RPBE//r2SCAN+rVV10 gives the reaction SiH2(g) → SiH2* (addition to dangling bonds; the Si atom bridges the two sites) at two neighbouring atoms of a step's edge (bare Si and bare Si) on otherwise H-covered Si(001)-2×1 with unrebonded SB steps (4.73 nm² cell) (remark: r2SCAN+rVV10 missed its lab check on barriers; a barrierless path may exist; a spin crossing wasn't calculated; its electronic state is in doubt) a ΔE‡ (from the adsorbed state) of 0.06 eV.